{"compound": "dissociative electron attachment to gas-phase SbOF yielding SbF⁻ + O", "method": "ωB97M-V//ωB97X-D3(BJ)", "remark": "not checked against measurements", "thermodynamic threshold energy at 0 K [eV]": 3.27}
{"compound": "gas-phase ion-pair formation e⁻ + MoCp2H → MoCp2⁺ + H⁻ + e⁻", "method": "B2GP-PLYP-D3(BJ)//ωB97X-D3(BJ)", "remark": "not checked against measurements", "thermodynamic threshold energy at 0 K [eV]": 8.11}
{"compound": "gas-phase dissociative ionization e⁻ + As(OMe) → As⁺ + OCH3 + 2 e⁻", "method": "PBE0-D3(BJ)//ωB97X-D3(BJ)", "remark": "not checked against measurements; an atom's spin-orbit lowering may be too small", "thermodynamic threshold energy at 0 K [eV]": 12.45}
{"compound": "the gas-phase dissociative ionization e⁻ + BMe2(OSiMe3) → BMe(OSiMe3) + CH3⁺ + 2 e⁻", "method": "ωB97M-V//ωB97X-D3(BJ)", "remark": "not checked against measurements", "thermodynamic threshold energy at 0 K [eV]": 14.12}
{"compound": "gas-phase electron-impact dissociative ionization GeF(NH2) + e⁻ → F⁺ + Ge(NH2) + 2e⁻", "method": "B2GP-PLYP-D3(BJ)//ωB97X-D3(BJ)", "remark": "not checked against measurements", "thermodynamic threshold energy at 0 K [eV]": 22.86}
{"compound": "the gas-phase dissociative ionization e⁻ + MoHF3 → MoHF2 + F⁺ + 2 e⁻", "method": "ωB97M-V//ωB97X-D3(BJ)", "remark": "not checked against measurements", "thermodynamic threshold energy at 0 K [eV]": 22.61}
{"compound": "the gas-phase ion-pair formation e⁻ + Ru(NMe2)2 → Ru(NMe2)⁺ + NMe2⁻ + e⁻", "method": "r2SCAN-D4//ωB97X-D3(BJ)", "remark": "not checked against measurements; a ground state's spin is unsure", "thermodynamic threshold energy at 0 K [eV]": 9.19}
{"compound": "gas-phase dissociative ionization e⁻ + SiMeBr3 → SiMeBr2⁺ + Br + 2 e⁻", "method": "r2SCAN-D4//ωB97X-D3(BJ)", "remark": "not checked against measurements", "thermodynamic threshold energy at 0 K [eV]": 11.10}